DFT results

1. OH-terminated β-Ga2O3(010) (5.8 terminal and 5.8 bridging groups per nm²) after exchange of 2.9 OH groups per nm² for bromine, 1.37 nm^2 surface supercell: r²SCAN+rVV10 mean Bader charge (added Br bonded to 1 Ga) -0.57 e, mean Br-Ga bond length (added Br bonded to 1 Ga) 2.377 Å
2. F/TiN(100) with 5.6 F atoms nm⁻² adsorbed on the originally clean surface, 0.71 nm^2 surface supercell: r²SCAN+rVV10 mean Bader charge (added F bonded to 1 Ti) -0.63 e, mean F-Ti bond length (added F bonded to 1 Ti) 1.771 Å
3. HCl-dosed SiO2 (0001) surface (α-quartz, initially 9.7 geminal Si-OH per nm²) after adsorption of 4.2 HCl per nm², 1.44 nm^2 surface supercell: r²SCAN+rVV10 mean Bader charge (added H bonded to 1 O) 0.66 e, mean H-O bond length (added H bonded to 1 O) 1.032 Å
4. hydroxylated wurtzite ZnO(0001) with 5.6 bridging OH per nm², plus 3.7 HCl per nm² adsorbed on it, 1.08 nm^2 surface supercell: r²SCAN+rVV10 (remark: a rebuilt layer, which a real surface needn't reach; the polar slab has an unscreened field) mean Bader charge (added H bonded to 1 O) 0.64 e, mean H-O bond length (added H bonded to 1 O) 0.997 Å
5. α-Al2O3(0001) following HCl adsorption on the bare surface to θ = 15.3 nm⁻², 1.37 nm^2 surface supercell: r²SCAN+rVV10 (remark: a rebuilt layer, which a real surface needn't reach) mean Bader charge (added Cl bonded to 1 Al) -0.81 e, mean Cl-Al bond length (added Cl bonded to 1 Al) 2.132 Å
6. (0001) surface of GaN, three quarters of its topmost gallium atoms capped by NH2 and the remainder by NH3, after exchanging 2.9 NH2 per square nanometer for fluorine, 1.05 nm^2 surface supercell: r²SCAN+rVV10 (remark: the polar slab has an unscreened field) mean Bader charge (added F bonded to 1 Ga) -0.79 e, mean F-Ga bond length (added F bonded to 1 Ga) 1.831 Å
7. H-terminated Si(100)-(2×1), one H per dimer atom, after substituting I for 6.8 H per nm², 1.18 nm^2 surface supercell: r²SCAN+rVV10 mean Bader charge (added I bonded to 1 Si) -0.52 e, mean I-Si bond length (added I bonded to 1 Si) 2.455 Å
8. 2×1-reconstructed Si0.5Ge0.5(100) surface, one H on each dimer atom, after it has adsorbed 0.8 HCl per nm², 1.23 nm^2 surface supercell: r²SCAN+rVV10 (remark: a rebuilt layer, which a real surface needn't reach; one random arrangement of the alloy) mean Bader charge (added H bonded to 1 Si) -0.67 e, mean H-Si bond length (added H bonded to 1 Si) 1.494 Å